- Cd5MgSe4Te2 (space group #156), uniaxial strain ε = +1.6% along [11-20]: PBE0 calculated minimum direct band gap 1.671 eV
- Y2SnC (space group P63/mmc), -1.2% uniaxial strain along [11-20]: hybrid DFT (HSE06) average volume per atom 22.2 A^3/atom
- manganese selenide (space group #194), parallel spin configuration: mBEEF (remark: doubtful: it relaxed to a cell whose proportions differ from the given one's by over 8%) largest local spin magnetic moment μ_spin 4.531 μ_B
- φ-AgIn2 (space group #140), under uniaxial strain of +1.5% in the [110] direction, other dimensions fixed: DFT (r2SCAN) N(E) within ~0.2 eV of EF 0.388 states/eV per atom, total energy per atom referenced to zero strain 1.101 meV atom⁻¹, uniaxial normal stress (compression negative) 0.991 GPa